At the r2SCAN with HSE06's shift level, amorphous Si19Se81 (remark: a learned potential made the glass) shows a refractive index at 1550 nm of 2.318.

According to DFT (r2SCAN), a-Hf$_{0.53}$Si$_{0.24}$Nb$_{0.23}$O$_{2.115}$ (remark: a learned potential made the glass) has a static dielectric constant of 13.6.

According to DFT (r2SCAN), Ni$_{42}$W$_{58}$ amorphous alloy (remark: a learned potential made the glass) has a density of 15.77 g/cm³, a mean coordination of 12.5, a mean bond length of 2.707 Å and a formation energy of 0.238 eV/atom.

At the DFT (r2SCAN) level, a-Ta$_{0.41}$Hf$_{0.27}$Zr$_{0.27}$Al$_{0.05}$O$_{2.18}$ (remark: a learned potential made the glass) shows a static dielectric constant of 21.6.

At the r2SCAN with HSE06's shift level, a-Ti$_{0.48}$Zr$_{0.29}$Si$_{0.23}$O$_2$ (remark: a learned potential made the glass) shows a theoretical Tauc gap of 4.37 eV and a refractive index at 633 nm of 2.059.

According to DFT (r2SCAN), B$_{16}$Fe$_{72}$Zr$_{12}$ amorphous alloy (remark: a learned potential made the glass) has a density of 7.274 g/cm³, a mean coordination of 12.2, a mean bond length of 2.573 Å and a formation energy of 0.00287 eV/atom.

At the r2SCAN+rVV10 level, a-Hf$_{0.53}$Al$_{0.47}$O$_x$N$_y$ (N/(N+O) = 0.23) (remark: a learned potential made the glass) shows a density of 7.192 g/cm³, a Young's modulus of 163 GPa, a mean coordination of the cations of 5.30, a mean bond length of 2.005 Å and a formation energy of -3.00 eV/atom.

At the r2SCAN with HSE06's shift level, a-As$_{27}$S$_8$Se$_{65}$ (remark: a learned potential made the glass; this method failed a lab check: Tauc gap, between like materials) shows a theoretical Tauc gap of 1.53 eV.